Simulation summary

Within HSE06, O-site vacancy in amorphous quaternary In–Ga–Zn–O, In:Ga:Zn = 1:3:2 (mean over 3 sites with 2 In + 1 Ga + 1 Zn around the O site, Fermi level at the conduction band minimum, against ½O2) (remark: a learned potential made the glass; not checked against measurements) is found to have an energy of formation for charge state +2 of 4.34 eV and an energy of formation for charge state 0 of 3.29 eV.
Within r2SCAN with HSE06 band edges, As$_{\mathrm{i}}$ in anosovite-type Ta$_3$N$_5$ (μ$_i$ = μ$_i$(pure element) for every species) (remark: a lower state may be missing; not checked against measurements) is found to have a defect formation energy with E$_F$ halfway between the VBM and CBM of 1.35 eV and a favoured charge state with the Fermi energy at the middle of the band gap of 3 e.
the gas-phase ligand exchange GeCl4 + AlH3 → GeHCl3 + AlH2Cl was studied in PBE0-D3(BJ)//ωB97X-D3(BJ) (remark: not checked against measurements), where its enthalpy of reaction at 298 K equals -103.6 kJ/mol.
the reaction TiBr$_4$* + SiCl$_3$* → TiBr$_3$* + SiBrCl$_3$* on the Si-terminated C54-TiSi$_2$(111) surface was studied in r2SCAN+rVV10//rev-vdW-DF2 (remark: this method puts whole depositions too far uphill), where its ΔE$_{rxn}$ (species adsorbed separately) equals 0.61 eV.